Formula & Symmetry & System & Theory & Remark & Zr-91 spin-dipolar hyperfine constant A$_{dip}$ (A∥ = A$_{iso}$ + 2A_dip) [MHz] \\
\hline
monoclinic ZrO$_2$ & P2$_1$/c, no. 14 & complex of zirconium-site germanium and fluorine in an interstitial position, charge 0, spin 1/2, about C1 symmetry, nucleus: Zr with 7 O at 2.08 to 2.36 Å and 1 F at 2.15 Å, 2.21 Å from the atom with the most spin & r2SCAN on HSE06 geometries & a lower, rearranged state exists; the isotropic part lacks core polarization; in a test radical the isotropic part was over 25% off the all-electron value & 0.72 \\